Calculations on gaseous NbCl5(NMe3)⁻ (doublet, anion of: pentachloro(trimethylamine)niobium) with ωB97X-D3(BJ) yield a vibrational zero-point energy of 3.561 eV.

With r²SCAN on HSE06 geometries, we obtain for S on O's site next to interstitial F in monoclinic HfO2 (space group P21/c) (charge 0, spin 1/2, on the O site with 3 Hf at a mean 2.08 Å, about C1 symmetry, nucleus: S with 3 O at 2.24 to 2.53 Å, 4 Hf at 2.45 to 2.64 Å and 1 F at 2.54 Å, part of the defect and with the most spin) (remark: this charge is never the stable one) an e²Qq/h of ³³S of -27.9 MHz and an integrated spin magnetization in the atom's Voronoi volume of 0.500 electrons.

With HSE06-D3(BJ)//r²SCAN+rVV10, we obtain for the etch step (*N)2(*NH)SiCl + HF(g) + HF(g) → (*N)2SiClF + *NH2 + HF(g) (HF breaking the Si-N back bond (to *NH), with a second HF as the proton's relay) on Cl/NH-terminated β-Si3N4(0001) (6.0 Cl/nm², 6.0 NH/nm²) (A_cell = 1.50 nm²) (remark: r2SCAN+rVV10 missed its lab check on barriers; a higher saddle may lie on the way; the path runs on past a lower adduct) an intrinsic activation barrier (referenced to the adsorbed reactants) of 1.80 eV, an energy of the transition state with respect to the infinitely separated reactants of 1.31 eV, a reverse activation energy from an intermediate of 0.95 eV and an overall Ea (max. rise from any state to a later one, incl. desorption) of 1.92 eV.

With LAK on r²SCAN geometries, we obtain for a Zn atom (neighbours O at 1.93, 1.99 and 2.00 Å; H at 1.70 Å; nearest metal Zn at 2.80 Å; 1.7 Å from the defect) at an O vacancy holding one H (charge 0; as H on metal; the missing O was bonded to 1 Ga and 2 Zn; nearest metals Zn at 1.6 Å, Ga at 1.9 Å, Zn at 1.9 Å, Ga at 3.3 Å and Ga at 3.4 Å) in amorphous GaZnO_x (Ga/Zn = 1/1) (remark: a learned potential made the glass; this form is never the stable one in HSE06) a s-orbital spin population in the atom's PAW sphere of 0.011 electrons, a np↑ − np↓ within the atomic PAW sphere of 0.013 electrons and a d-projected spin population within the atomic PAW sphere of 0.005 electrons.

With LAK on r²SCAN geometries, we obtain for an In atom (neighbours O at 2.13, 2.15, 2.21, 2.22 and 2.28 Å; H at 1.93 Å; nearest metal Zn at 3.13 Å; 1.92 Å from the defect) at an O vacancy holding one H (charge +1; as H on metal; the missing O was bonded to 3 In; nearest metals In at 1.9 Å, In at 2.3 Å, In at 2.6 Å, Zn at 3.3 Å and Zn at 3.3 Å) in amorphous InZnO_x (In/Zn = 1/1) (remark: such values missed their lab check, which had only other elements; a learned potential made the glass; includes a lasting rearrangement of the glass) a ¹¹⁵In NQCC (C_Q) of 146 MHz and a quadrupolar asymmetry parameter ηQ of 0.41.

Calculations on carbon substituting for oxygen together with added hydrogen near the amorphous Al2O3/amorphous InGaZnO4 interface (at a depth of 6.9 Å in amorphous InGaZnO4 from interface 1) with HISS (remark: one site in one model; includes a wider rearrangement of the stack; an unsure charge correction; not checked against measurements) yield an E_bind of H (isolated-atom reference, positive = stable against loss of the atom), same charge +5 with and without the atom of 3.70 eV.

With r²SCAN+rVV10, we obtain for the band of the wag of SiH2 bonded to Cl and O (mixed with the scissor of SiH2 bonded to Cl and O; one mode per cell) at the reacting site after the step O-H* + SiH2Cl2 → O-SiH2Cl* + HCl on hydroxylated α-Al2O3(0001), with 15.3 bridging OH per nm² (1.4 nm² cell) (remark: not checked against measurements; the product may have lower forms) an IR band intensity per simulation cell (electric field along the surface normal) of 17 km/mol.

With HSE06 ΔSCF on r²SCAN+rVV10 geometries, we obtain for a C atom (in C5H7O2, which has no bond to the surface; bonded to O and 2 C; one of 2 alike) of reacted acetylacetone (enol) (split into C5H7O2 (with no bond to the surface) and H (on N)) on AlN(10-10) with one NH2 on each surface Al atom and one H on each surface N atom (at a coverage of 1.08/nm²) (remark: not checked against measurements; other products may be lower) a C 1s core-level shift (CLS) vs. C bonded to O and 2 C in gas-phase Hacac (C–O 1.25 Å, C–C 1.43–1.50 Å) of -2.12 eV.

Calculations on hydrogen at the symmetric [001] tilt boundary Σ13 (510) of bcc tungsten (1.3 solute atoms/nm²) with RPBE (remark: the same calculation in r2SCAN missed its lab check) yield a segregation energy at the most stable site, relative to the most stable site in bulk W (negative = bound) of -1.19 eV.

Calculations on Zn replacing Hf near the interface of an amorphous HfO2 layer on amorphous InGa3Zn2O8 (6-coordinated site (all O) in amorphous HfO2, 0.9 Å away from interface 2) with HSE06 hybrid DFT (remark: one site in one model) yield a total spin moment in charge state +2 of 0.00 Bohr magnetons, a d(Zn–O), shortest bond of the Zn atom, q = +2 of 1.862 Å and a Q(Zn) from IAO analysis, charge state +2 of 1.52 e.

With RPBE//rev-vdW-DF2, we obtain for the elementary reaction Ta(CH3)2(NH2)Cl2* + H* → Ta(CH3)(NH2)Cl2* + CH4* on ε-TaN(10-11) with N termination (remark: this method puts whole depositions too far uphill; a bond is so stretched that an adsorbate may be little more than its pieces) a surface reaction energy ΔE, each adsorbate in its own cell of -0.29 eV.

With rev-vdW-DF2, we obtain for Al(C2H5)Cl adspecies on the Al termination of Ni2Al3(10-11) a net QTAIM charge on the adsorbate of -0.45 e, a work function change upon adsorption at one adsorbate per 1.21 nm² of 0.25 eV and a top harmonic vibrational frequency of the adsorbed species of 2973 cm^-1.

With RPBE on r²SCAN geometries, we obtain for Cd at an interstitial site (Cd(i)) in Ti3SiC2 (space group P6_3/mmc, No. 194) (remark: not checked against measurements; it pushes an atom of Si off its site) a heat of solution of Cd from bulk cadmium of 2.40 eV.

With r²SCAN+rVV10 on rev-vdW-DF2 geometries, we obtain for an ordered monolayer of the thiol C11H24S (R-SH → RS* + ½ H2, R = undecyl) on clean Ni(111) (molecular coverage 4.81 nm⁻², 1 per periodic cell) (remark: not checked against measurements) a monolayer formation energy per molecule from the uncoated substrate and the vapor (negative values favorable) of -2.65 eV and a work function of the bare surface of 5.00 eV.

With r²SCAN ΔSCF on r²SCAN+rVV10 geometries, we obtain for a C atom (in C6H18N3Ti; bonded to 3 H and N; one of 6 alike) of the adsorbed product of the step O-H* + Ti(NMe2)4 → O-Ti(NMe2)3* + HNMe2 on a-Ta2O5 (4.7 OH/nm²) (at a coverage of 0.79/nm²) (remark: not checked against measurements; one small patch, and a learned potential made the glass; the surface is metastable, as it has a lower form; the product may have lower forms) a shift of the C 1s binding energy relative to C bonded to 3 H and N in gaseous Ti(NMe2)4, mean over 8 alike atoms of -0.80 eV, an initial-state part of the C 1s shift (relative to C bonded to 3 H and N in gaseous Ti(NMe2)4, a mean over 8 such atoms) of 0.16 eV and a final-state (screening) part of the C 1s shift (relative to C bonded to 3 H and N in gaseous Ti(NMe2)4, a mean over 8 such atoms) of -0.96 eV.

Calculations on Au migration by the vacancy mechanism in TiTaN2 (space group I41/amd) (an ordered alloy, on N's site, paired with a vacancy of N) with RPBE on r²SCAN geometries (remark: the same calculation in r2SCAN missed its lab check) yield a Q at fixed vacancy concentration of 2.12 eV.

With HSE06 on r²SCAN geometries, we obtain for an O atom (bonded to 4 In at 2.09 to 2.42 Å) in amorphous In2O3 (defect-free, quenched sample 7) (remark: such values missed their lab check; a learned potential made the glass) a ¹⁷O quadrupolar coupling constant C_Q of -2.64 MHz.

Calculations on InGaZnO4 (R3m) with La on 6.25% of the Zn sites (7.7×10²⁰ cm⁻³) (crystal with Ga and Zn in separate layers, periodic array of neutral dopants, at the undoped r2SCAN lattice, no spin-orbit coupling) with r2SCAN meta-GGA (remark: the same calculation in HSE06 missed its lab check) yield a Fermi energy referenced to the VBM of 2.824 eV, an upward shift of the absorption onset energy of 1.083 eV, an electron optical effective mass of 0.396 m0 and a bare plasma energy of 1.63 eV.

Calculations on a Si atom (bonded to 4 O at 1.59 to 1.81 Å; 3.5 Å from the defect's centre; 1.8 Å into the amorphous SiO2 from the interface) at an O vacancy with added 2 H (charge +4; 0.5 Å into the amorphous SiO2 from the interface) in a stack of monoclinic-phase (001) HfO2 on top of a-SiO2 with r²SCAN ΔSCF on HSE06 geometries (remark: atoms' shifts narrowly missed their lab check; one small model of the interface; atoms move off their sites; the passivant doesn't stay bonded at the defect; the frozen core made Si's shifts 12% too large in test molecules) yield a ΔBE(Si 2p) vs. the interior mean of defect-free amorphous SiO2 of 1.65 eV.

With TASK on r²SCAN geometries, we obtain for wurtzite CdSe (P63mc) with Cl on 2.78% of the Se sites (4.9×10²⁰ cm⁻³) (periodic array of neutral dopants, at the undoped r2SCAN+rVV10 lattice, no spin-orbit coupling) (remark: not checked against measurements) a ratio of free-electron concentration to dopant concentration of 1.

With r²SCAN on HSE06 geometries, we obtain for Al on Si's site next to P on Si's site in Si2N2O (space group Cmc21) (charge +1, spin 1/2, about C1 symmetry, nucleus: Al with 1 O at 1.74 Å and 3 N at 1.79 to 1.92 Å, part of the defect, 1.92 Å from the atom with the most spin) (remark: the isotropic part lacks core polarization) an isotropic hyperfine parameter a for ²⁷Al of -21.5 MHz and a ²⁷Al dipolar hyperfine coupling b (A∥ = a_iso + 2b) of 0.45 MHz.

With harmonic transition-state theory on optB88-vdW//rev-vdW-DF2, we obtain for the reaction N2H4* → NH2NH* + H* on Mo(110) precovered with 4.5 N(CH3)2 per nm² (1.12 nm² cell) (remark: the same calculation in rev-vdW-DF2 missed its lab check on clean surfaces' barriers; the layer rearranges into a higher form than its reference, and a lower one may exist; any barrier to entering the layer is left out) a log10 of the reactive sticking probability at 300 °C, assuming no blocking by the layer of -1.1.

With HSE06 on r²SCAN geometries, we obtain for a Zn atom (bonded to 5 O; to 4 O without the defect; 2.68 Å from the defect) at an O vacancy (charge +2; the missing O was bonded to 2 In and 2 Zn; nearest metals Zn at 2.2 Å, In at 2.5 Å, In at 2.6 Å, Zn at 2.7 Å and Zn at 3.1 Å) in amorphous In-Zn oxide (In:Zn = 1:2) (remark: such values missed their lab check; a learned potential made the glass) a ⁶⁷Zn quadrupolar coupling constant C_Q of -23.1 MHz.

Calculations on an O atom (bonded to 2 In and 1 Zn; 3.24 Å from the defect) at two interstitial H from a split H2 (charge 0; as one H on metal and a hydroxyl; the metals nearest to either H are In at 1.7 Å, Zn at 2.4 Å, Zn at 2.4 Å, In at 2.8 Å and Zn at 3.4 Å) in low-density a-InGaZnO4 model with ρ = 4.75 g·cm⁻³ with LAK on r²SCAN geometries (remark: such values missed their lab check; a learned potential made the glass; the structure isn't a minimum in HSE06) yield a ¹⁷O quadrupolar coupling constant C_Q of 4.18 MHz.

Calculations on O interstitial in amorphous In-Ga-Zn-O (In:Ga:Zn = 1:2:1) (where the defect of charge 0 is a peroxide species, first O coordinated to Ga at 1.87 Å and Zn at 2.22 Å, second to Zn at 1.96 Å and In at 2.15 Å) with r2SCAN meta-GGA (remark: a learned potential made the glass; not checked against measurements, and a related check on crystals missed; one site in one model; includes a lasting rearrangement of the glass) yield a trap level Et − Ev (-2/0) of 0.72 eV.

Calculations on the reaction O-H* + SnBr4 → O-SnBr3* + HBr (first ligand exchange) on α-cristobalite SiO2(101) with a single-silanol surface concentration of 4.9 × 10¹⁴ cm⁻² (A_cell = 1.63 nm²) with r²SCAN+rVV10 yield a zero-point vibrational energy (ZPVE) correction to the barrier from the adsorbed state of -0.07 eV, a ΔZPE‡ relative to the separated reactants of -0.05 eV, a ZPE correction to E_ads (before reaction) of 0.03 eV and a zero-point energy correction to the reaction energy (separated reactants to separated products) of -0.13 eV.

With HISS + one-dimensional multiphonon theory with HSE06 coupling, we obtain for a Ga-on-As antisite defect (Ga(As)) in zinc blende GaAs (N↑ − N↓ equivalent to 1 μB at q = -1 and 0 μB at q = -2) (remark: from an extrapolated curve; other routes probably dominate; such values missed their lab check badly, and real capture can be far faster) a hole-capture cross section of the -2 charge state at 300 K, direct multiphonon process of 5e-20 cm².

With r2SCAN meta-GGA, we obtain for V on Os's site in OsAl (space group Pm-3m) a partial charge on vanadium from Bader analysis of 0.77 e, a V magnetic moment of 1.44 Bohr magnetons, an Ω_rel of 2.0 Å^3, a shortest V-Al interatomic distance of 2.67 Å and a shortest V-Os interatomic distance of 2.93 Å.

With LAK on r²SCAN geometries, we obtain for an O atom (bonded to 1 In and 3 Zn; 2.62 Å from the defect) at an O vacancy with one H 3.8 Å away (charge -1; as H on metal; the missing O was bonded to 3 In and 1 Zn; the metals nearest to the vacant site are Zn at 1.8 Å, In at 1.8 Å, In at 2.2 Å, Zn at 2.9 Å and In at 3.2 Å) in amorphous InZnO_x (In/Zn = 2/1) (remark: such values missed their lab check; a learned potential made the glass; it may ionize in a larger cell; metals trap two of the electrons, and in HSE06 such forms are almost never as stable as charge +1; the sign means little, as η is near 1) a ¹⁷O quadrupolar coupling constant C_Q of -1.91 MHz.

Calculations on IrCl(CO)3* dissociation to Ir(CO)3* + Cl* on NH/Ir(111) with 5.8 NH species/nm² (slab cell with a surface area of 1.03 nm²) with harmonic transition-state theory on RPBE//rev-vdW-DF2 (remark: the saddle has no imaginary mode on a rigid slab; may be too fast, as any rise to the separated fragments isn't counted) yield a log10 of the reactive sticking probability at 300 °C, assuming no blocking by the layer of -0.7.

With r²SCAN+rVV10 on r²SCAN geometries, we obtain for an interstitial Ni atom in Si-rich hydrogenated amorphous silicon nitride (a-SiN:H) containing 13 at.% H (charge +2, Fermi level at the gap centre, ⟨lowest-energy site⟩ averaged over the simulation cells) (remark: not checked against measurements; the glass is a bond-switching model; the glass settled further in some cells) an incorporation energy with respect to bulk Ni of 3.06 eV and a formation energy with μ_Ni set to the energy of an isolated Ni atom of -1.79 eV.

Calculations on single Nb atom on free-standing monolayer 1H-WSe2 with a V_WSe6 vacancy complex (one W and its six Se neighbours missing) (adsorbed state, 74-atom supercell of the sheet) with r²SCAN+rVV10 yield a HOMO energy relative to the vacuum level on the atom's side of -5.20 eV and a LUMO level, with the atom-side vacuum level as zero of -5.11 eV.